Calculated properties

Within r²SCAN+rVV10, CF adsorbed on bare Ru(0001) (coverage 0.99 per nm², intact) is found to have a shortest bond from adsorbate C to surface Ru of 2.01 Å and a largest change in C-F bond length on adsorption of 0.059 Å.